Ru(0001)-(2×2) with 0.25 ML of O in hcp sites, Ru atom (in O2Ru; bonded to 2 O, and to 2 Ru of the surface) of reacted RuO4 (split into O2Ru (on Ru) and 2 × O (on Ru)), areal coverage of 0.99 per square nanometer by r2SCAN on r2SCAN+rVV10 geometries (remark: other products may be lower) => Bader charge on Ru in the ground state 1.15 e, Bader atomic charge q(Ru) in the core-hole final state, hole charge counted 0.77 e, change in adsorbate Bader electron population from the ground state to the core-hole state (overestimates electron transfer) 1.16